First-principles data

r2SCAN gives a Si dangling bond (backed by three C) with added H near the interface of nitrided SiO2 on the polar faces of 4H-SiC (0.7 Å into the 4H-SiC from interface 1, the Si face, (0001), of 4H-SiC against nitrided SiO2) (remark: one site in one model; a lower structure may be missing; the same calculation in HSE06 missed its lab check) an Eb(H) at constant q = 0 (vs. free H atom, Eb > 0 means bound) of 3.89 eV, a binding energy relative to an isolated H atom (positive if bound) with the Fermi level at the 4H-SiC valence band maximum of 2.82 eV, a binding energy relative to an isolated H atom with the Fermi level at midgap of 4H-SiC (positive = bound) of 3.89 eV and an Eb vs. free H atom (EF = Ec of 4H-SiC, > 0 if bound) of 3.73 eV.